Crystal	System	Functional	Remark	Result
uncovered (111) face of copper	N atom (in C4H13AlN; bonded to 3 C and Al) of reacted AlH3(NEtMe2) (split into C4H13AlN (on Cu) and H (on Cu)), surface concentration Γ = 1.14 nm⁻²	r2SCAN ΔSCF on r2SCAN+rVV10 geometries	not checked against measurements; other products may be lower	initial-state part of the N 1s shift (relative to N bonded to 3 C and Al in gaseous AlH3(NEtMe2), after adding the adsorbate-free surface's work function) 1.50 eV
(111) surface of TiN with a full oxygen overlayer where the next nitrogen layer would lie and hydrogen on every third oxygen atom	N atom (in C6H19N2Si, which has no bond to the surface; bonded to 2 C and Si) of reacted SiMe2(NMe2)2 (turned into C6H19N2Si (with H from the slab, with no bond to the surface)), surface concentration Γ = 1.08 nm⁻²	r2SCAN ΔSCF on r2SCAN+rVV10 geometries	not checked against measurements; an idealized termination; other products may be lower	initial-state part of the N 1s shift (relative to N bonded to 2 C and Si in gaseous SiMe2(NMe2)2, after adding the adsorbate-free surface's work function) 1.78 eV
uncovered (0001) face of cobalt	N atom (in C6H18N3Si; bonded to 2 C and Si) of reacted SiH(NMe2)3 (split into C6H18N3Si (on Co) and H (on Co)), surface concentration Γ = 1.19 nm⁻²	r2SCAN ΔSCF on r2SCAN+rVV10 geometries	not checked against measurements; other products may be lower	initial-state part of the N 1s shift (relative to N bonded to 2 C and Si in gaseous SiH(NMe2)3, after adding the adsorbate-free surface's work function) 1.55 eV
(101) face of alpha-cristobalite SiO$_2$ carrying 4.9 hydroxyls per square nanometre as single silanols	N atom (in C6H19N3Sb; bonded to H, 2 C and Sb) of reacted Sb(NMe2)3 (turned into C6H19N3Sb (with H from the slab, on O)), surface concentration Γ = 0.61 nm⁻²	r2SCAN ΔSCF on r2SCAN+rVV10 geometries	not checked against measurements; other products may be lower	initial-state part of the N 1s shift (relative to N bonded to 2 C and Sb in gaseous Sb(NMe2)3) 2.81 eV